First-principles data

According to rev-vdW-DF2, the reaction NiO(Me-amd)* → NiO* + Me-amd* on Ni(111) (Me-amd: N,N'-dimethylacetamidinate) (remark: this method missed its lab check) has an intrinsic activation energy of the surface step, from the adsorbed reactant of 0.78 eV. According to r2SCAN+rVV10, Mo(NtBu)2(NMe2)2 adsorbed on 4H-SiC(0001), with one OH on each top Si atom (non-dissociative adsorption, θ = 0.56 nm⁻²) (remark: an idealized termination) has a net atoms-in-molecules (Bader) charge on the adsorbate of 0.09 e and a vacuum level shift ΔE_vac due to adsorption of -0.51 eV. According to DD-r2SCAN, Mg on Sc's site in cubic Sc2O3 (Ia-3) (in its lowest form at each charge) (remark: not checked against measurements) has an Ω_rel for q = -1 with E_F at the valence-band maximum of -1.0 Å3, a relaxation volume for q = -1, E_F at the CBM of -2.3 Å3, a formation energy shift per percent of tensile biaxial (001) strain, q = -1, at E_F = E_V of 13 meV/%, a strain derivative of the defect formation energy for uniaxial stress along [110] (tensile strain positive), charge state -1, E_F at the VBM, minimum over defect orientations of 0 meV/% and a formation energy change per unit tensile strain under [110] uniaxial stress, highest value over orientations, q = -1, E_F at the valence band maximum of 11 meV/%. According to r2SCAN+rVV10, a P atom (bonded to 3 H, and to Ru of the surface) of intact adsorbed PH3 on (2×2)-O_hcp/Ru(0001) at θ_O = 0.25 (coverage 0.99 × 10¹⁴ cm⁻²) (remark: at best metastable, as a reacted form is lower) has a P–H bond length of 1.41 angstrom, a phosphorus–ruthenium bond distance to the surface of 2.30 angstrom and a height h above the top non-H atom of the adsorbate-free slab of 1.1 angstrom. According to transition-state theory on PBE0-D3(BJ), the gas-phase reaction Ti(NMe2)3(O2CH) → TiH(NMe2)3 + CO2 (remark: not checked against measurements) has a log10 of the high-pressure-limit rate constant in s⁻¹ at 200 °C of -5.4, a log10 of the high-pressure-limit rate constant in s⁻¹ at 300 °C of -2.1 and a log10 of the high-pressure-limit rate constant in s⁻¹ at 400 °C of 0.2. According to B2GP-PLYP-D3(BJ)//ωB97X-D3(BJ), gaseous InO⁺ (triplet, in loosely held pieces, cation of: indium monoxide) (remark: the singlet is spin-contaminated, so the true gap is probably about twice this) has a S–T gap E_singlet − E_triplet (without ZPVE) of 0.71 eV. At the transition-state theory on optB88-vdW//r2SCAN+rVV10 level, the reaction HfCl4 → HfCl4* (between the inhibitors) at a full inhibitor layer of (dimethylamino)trimethylsilane (bound by SiMe3(NMe2) → SiC5H14N* + ½ H2; 2.0 per nm²) on clean tungsten (110) surface (1.48 nm² supercell, gas pressure 10 Pa) (remark: not checked against measurements; from a constrained structure, not a true saddle; the inhibitors move aside, over an unknown barrier; the top may be a constrained point on the way into the layer; with estimated vibrations) shows a base-10 logarithm of the per-site net rate in s⁻¹ at 150 °C, assuming no competing reactions of -1.5, a base-10 logarithm of the per-site net rate in s⁻¹ at 250 °C, assuming no competing reactions of -1.4 and a base-10 logarithm of the per-site net rate in s⁻¹ at 350 °C, assuming no competing reactions of -2.5. At the r2SCAN+rVV10 level, perovskite BaTiO3 with 4 Sn for Ti in 8 formula units (one quasi-random cell, stress-free, space group Cc, pseudocubic axes a ≤ b ≤ c) (remark: not checked against measurements; includes local shifts around the defects) shows a mean polar off-centring of titanium along the a axis of 0.062 angstrom, an average polar shift of Ti in the b direction of 0.073 angstrom, an avg. Ti polar shift ∥ c of 0.073 angstrom and a point-charge polarization with formal ionic charges of 8.8 μC cm⁻².